Simulation summary

Mg-Y-Pt compound Mg4YPt2 (P42/mnm, no. 136), neutral platinum vacancy defect, 28 atoms per supercell / HSE06 / density of states within about 0.4 eV of the Fermi energy: 0.457 states/eV per atom
ytterbium copper silicide Yb3Cu4Si4 (C2/m, no. 12), neutral ytterbium-on-copper antisite defect, 33 atoms per supercell / r²SCAN (remark: doubtful: the average over energy may be far from the value at the Fermi level itself, and can even change the other way) / density of states within about 0.4 eV of the Fermi energy: 3.312 states/eV per atom
Fe-Co-Ni compound Fe4CoNi11 (P4/mmm, no. 123) / SOGGA / density of states within about 0.4 eV of the Fermi energy: 0.845 states/eV per atom / near-E_F spin polarization: -56.41 % / max. atomic spin moment m_s: 2.839 μ_B
tantalum palladium antimonide TaPd9Sb2 (P4/mmm, no. 123) / r²SCAN-L / density of states within about 0.4 eV of the Fermi energy: 0.517 states/eV per atom
Sr-Pd-Sn compound Sr5Pd2Sn (Fmmm, no. 69), neutral tin self-interstitial, 32 atoms per supercell / HSE06 (remark: doubtful: a label or description may not fit the structure that was computed) / density of states within about 0.4 eV of the Fermi energy: 0.441 states/eV per atom
calcium molybdenum oxide Ca6MoO8 (Fm-3m, no. 225) / r²SCAN / density of states within about 0.4 eV of the Fermi energy: 0.233 states/eV per atom / near-E_F spin polarization: 100 % / max. atomic spin moment m_s: 1.244 μ_B
La-Pt-Zn-Ga compound La2PtZn3Ga4 (P-4m2, no. 115) / PBEsol / density of states within about 0.4 eV of the Fermi energy: 0.456 states/eV per atom
Np3Se4 (I-43d) / MGGAC / density of states within about 0.4 eV of the Fermi energy: 0.387 states/eV per atom / near-E_F spin polarization: 48.13 % / max. atomic spin moment m_s: 4.088 μ_B
AlB2-type B2Cr, titanium substituting for chromium, 1 out of 8 / PBEsol+SOC / density of states within about 0.4 eV of the Fermi energy: 0.638 states/eV per atom / total spin moment per cell: 7.924 μ_B / max. atomic spin moment m_s: 1.305 μ_B / largest single-atom μ_orb (magnitude): 0.025 μ_B
Y-Al-Sn compound YAl4Sn (F-43m, no. 216), neutral yttrium-on-tin antisite defect, 48 atoms per supercell / optB88-vdW / density of states within about 0.4 eV of the Fermi energy: 0.558 states/eV per atom
Fe2Co3Pd3 (P-4m2), Au substituting for Co (next to 2 Co, 4 Fe and 6 Pd), 1 in 12 / r²SCAN / density of states within about 0.4 eV of the Fermi energy: 0.613 states/eV per atom / near-E_F spin polarization: -58.53 % / total spin moment per cell: 49.61 μ_B / max. atomic spin moment m_s: 3.378 μ_B
niobium gallium carbide Nb3GaC (Cmcm, no. 63) / MS2 / density of states within about 0.4 eV of the Fermi energy: 0.433 states/eV per atom
Pt-Au-Cu-In compound PtAuCuIn (I-4m2, no. 119) / r²SCAN+rVV10 / density of states within about 0.4 eV of the Fermi energy: 0.297 states/eV per atom
niobium silicide Nb5Si3 (Fmmm, no. 69), tantalum substituting for niobium (11-fold site), 1 out of 20 / r²SCAN / density of states within about 0.4 eV of the Fermi energy: 0.389 states/eV per atom
ScCoNiGa (F-43m) / PBEsol / density of states within about 0.4 eV of the Fermi energy: 0.637 states/eV per atom / near-E_F spin polarization: 3.60 % / max. atomic spin moment m_s: 0.550 μ_B
As2Sc6Se3Si (C2/m, no. 12), neutral selenium vacancy defect (site 1 of 2), 36 atoms per supercell / LDA / density of states within about 0.4 eV of the Fermi energy: 0.392 states/eV per atom
Nb2Pd2SiGe (Pmn21) / MS1 / density of states within about 0.4 eV of the Fermi energy: 0.548 states/eV per atom
C2Ge2TiV3 (P3m1, no. 156), arsenic substituting for germanium (6-fold site), 1 out of 8 / PBEsol / density of states within about 0.4 eV of the Fermi energy: 0.581 states/eV per atom
La-Pt-Au-In compound La3Pt2AuIn3 (P-62m, no. 189) / PBEsol / density of states within about 0.4 eV of the Fermi energy: 0.596 states/eV per atom
Sr2Pt4Zn3In (P-4m2), neutral Sr vacancy, 30-atom cell / r²SCAN / density of states within about 0.4 eV of the Fermi energy: 0.307 states/eV per atom
Pd-Cu compound Pd4Cu (I4/mmm, no. 139), silver substituting for copper, 1 out of 5 / HSE06 / density of states within about 0.4 eV of the Fermi energy: 0.849 states/eV per atom
Ti5Co6Ni (C2/m) / PBEsol / density of states within about 0.4 eV of the Fermi energy: 0.805 states/eV per atom
Sn2Ge3 (Cm), neutral Ge vacancy (next to 3 Ge and 1 Sn), 30-atom cell / PBEsol (remark: doubtful: a label or description may not fit the structure that was computed) / density of states within about 0.4 eV of the Fermi energy: 0.250 states/eV per atom
Ru-Co-Al compound RuCo5Al6 (Cmmm, no. 65) / PBEsol+SOC / density of states within about 0.4 eV of the Fermi energy: 0.367 states/eV per atom
Ba-Mg-Ga compound BaMg6Ga4 (P-6m2, no. 187) / HSE06 / density of states within about 0.4 eV of the Fermi energy: 0.271 states/eV per atom
TiCoNi2Si2 (P21/m) / PBEsol / density of states within about 0.4 eV of the Fermi energy: 0.669 states/eV per atom
Pd-Au-Ag-In compound Pd2Au3AgIn3 (P-62m, no. 189) / r²SCAN / density of states within about 0.4 eV of the Fermi energy: 0.335 states/eV per atom
V15Ru (Pm-3m), Fe substituting for V (site 4 of 4), 1 in 30 / OFR2 / density of states within about 0.4 eV of the Fermi energy: 1.366 states/eV per atom
scandium oxide Sc4O (C2/c, no. 15), vanadium substituting for scandium (14-fold site), 1 out of 24 / r²SCAN+rVV10 / density of states within about 0.4 eV of the Fermi energy: 0.814 states/eV per atom / near-E_F spin polarization: -4.08 % / total spin moment per cell: 0.117 μ_B / max. atomic spin moment m_s: 1.922 μ_B
Ca2Zn7In (P-4m2), Ni substituting for Zn (site 3 of 5), 14.3% Ni / HSE06 / density of states within about 0.4 eV of the Fermi energy: 0.415 states/eV per atom
lithium barium ruthenium oxide LiBa2RuO6 (Fm-3m, no. 225), strontium substituting for barium, 1 out of 8 / PBEsol / density of states within about 0.4 eV of the Fermi energy: 0.525 states/eV per atom / total spin moment per cell: 0.000 μ_B / max. atomic spin moment m_s: 0.000 μ_B
scandium aluminum silicide Sc2AlSi2 (P4/mbm, no. 127) / r²SCAN+SOC / density of states within about 0.4 eV of the Fermi energy: 0.352 states/eV per atom